Calculated properties

amorphous InGaZnO$_4$ quenched at 270 K/ps, O atom (bonded to 3 Ga; 2.98 Å from the defect) at an O vacancy holding one H (charge -1; as H on metal; the missing O was bonded to 1 In, 1 Ga and 2 Zn; nearest metals Ga at 1.9 Å, In at 2.2 Å, Zn at 2.2 Å, Zn at 2.7 Å and Zn at 3.6 Å) by r²SCAN (remark: such values missed their lab check; a learned potential made the glass; it may ionize in a larger cell; metals trap two of the electrons, and in HSE06 such forms are almost never as stable as charge +1) → quadrupole coupling C_Q of ¹⁷O 4.98 MHz, field-gradient asymmetry η 0.36